First-principles data

ferroelectric orthorhombic hafnium dioxide, C_O-Vac_O, charge +2, at a 3-fold site of O, C1 symmetry
functional: RPBE at r2SCAN's lattice
d(C–O) at the defect: 1.516 Å